Simulation summary

ZnNiF$_{6}$ [#148] | DFT (r2SCAN) | (∂E$_{g}$/∂T)_V at T ≈ 300 K (fixed cell, r²SCAN phonons) -0.855 meV/K